H loss from Ta(NH2)Br* to give Ta(NH)Br* and H* on the N-terminated (10-11) facet of epsilon-TaN by RPBE//rev-vdW-DF2 => barrier height from the adsorbed reactant to the transition state 0.98 eV